Ziman's formula (on r²SCAN's electron-phonon coupling, with PBEsol's spin-orbit correction) gives Mg4NiPt (I422) (spin-orbit: if heavy) a rise of the phonon-limited resistivity with temperature at 300 K in r2SCAN, with any correction for spin-orbit coupling of 0.367 % per K. Ziman's formula (on r²SCAN's electron-phonon coupling, with PBEsol's spin-orbit correction) gives Ge2Te3 (P-31m) a rise of the phonon-limited resistivity with temperature at 300 K in r2SCAN, with any correction for spin-orbit coupling of 0.344 % per K. Ziman's formula (on r²SCAN's electron-phonon coupling, with PBEsol's spin-orbit correction) predicts that La3SnO (Pm-3m) has a rise of the phonon-limited resistivity with temperature at 300 K in r2SCAN, with any correction for spin-orbit coupling of 0.352 % per K. Ziman's formula (on r²SCAN's electron-phonon coupling, with PBEsol's spin-orbit correction) gives Ac2MgCd3Al4 (C222) (spin-orbit: if heavy) a rise of the phonon-limited resistivity with temperature at 300 K in r2SCAN, with any correction for spin-orbit coupling of 0.364 % per K.